DFT results

Fe5/Rh(111) (lowest-energy structure lying parallel to the surface) was studied in GGA-PBEsol (remark: its magnetic state differs between methods), where its shortest Fe-Fe distance within the cluster equals 2.40 Å, its shortest distance to a surface Rh atom equals 2.36 Å, its net Bader charge on the cluster equals 1.48 e, its net Hirshfeld spin moment on the cluster equals 8.9 μB and its adhesion energy against the free cluster frozen in this shape (positive if bound) equals 13.86 eV.